Simulation summary

transition-state theory on r2SCAN+rVV10 predicts that the reaction O-H* + HfCpCl3 → O-HfCl3* + CpH (HfCpCl3 = trichloro(cyclopentadienyl)hafnium) at a full inhibitor layer of bis(dimethylamino)dimethylsilane (bound by SiMe2(NMe2)2 + H* → SiC4H12N* + C2H7N; 2.1 per nm²), less one molecule per cell, on amorphous SiO2 with 4.1×10¹⁴ OH/cm² (1.45 nm² cell, gas at 10 Pa) (remark: not checked against measurements; one patch of a glass that a learned potential made; the reference layer relaxed to a lower form; the slab has a lower form; with estimated vibrations) has a log10(r_net / s⁻¹) per site at 150 °C, competing reactions neglected of -12.5, a log10(r_net / s⁻¹) per site at 250 °C, competing reactions neglected of -10.6 and a log10(r_net / s⁻¹) per site at 350 °C, competing reactions neglected of -9.3. LAK on r2SCAN geometries predicts that an O atom (bonded to 1 In, 1 Ga and 1 Zn; 3.26 Å from the defect) at an O vacancy (charge +2; the missing O was bonded to 1 In, 1 Ga and 1 Zn; nearest metals Zn at 2.4 Å, In at 2.5 Å, Ga at 2.7 Å, Zn at 3.0 Å and In at 3.2 Å) in amorphous InGaZnO4 of low density (5.53 g/cm³) (remark: such values missed their lab check; a learned potential made the glass) has a ¹⁷O QCC (C_Q) of 5.22 MHz. HSE06 ΔSCF on r2SCAN+rVV10 geometries predicts that a surface Hf atom (bonded to 6 O, and to N of the adsorbate; 0.8 Å below the adsorbate-free surface's top heavy atom; one of 2 alike) beside intact adsorbed Hf(NMe2)4 on pristine (-111) facet of m-HfO2 (coverage 0.76 per nm²) (remark: its lab check passed, but had no case like this; less sure for a transition metal in a compound) has a Hf 4f7/2 binding energy shift relative to the substrate peak of -0.22 eV. PBEsol ΔSCF on r2SCAN+rVV10 geometries gives an F atom (bonded to N; one of 3 alike) of intact adsorbed NF3 on Ru(0001) surface with a 1/4 ML p(2×2) oxygen adlayer in hcp hollow sites (coverage 0.99 per nm²) (remark: not checked against measurements; at best metastable, as a reacted form is lower) a F 1s binding energy shift relative to F bonded to N in gas-phase NF3 (work function of the adsorbate-free surface added) of -3.33 eV. HSE06 ΔSCF on r2SCAN+rVV10 geometries predicts that a surface Cl atom (bonded to Si; 1.1 Å below the adsorbate-free surface's top heavy atom) beside intact adsorbed 1,3-dimethylimidazol-2-ylidene on silicon (100) surface in the 2×1 reconstruction with one chlorine atom bonded to each dimer atom (coverage 0.85 per nm²) (remark: a bond of the surface opens) has a binding energy E_b of the chlorine 2p3/2 level with respect to the vacuum level of the surface without adsorbates (calibrated to one measured line) of 202.81 eV.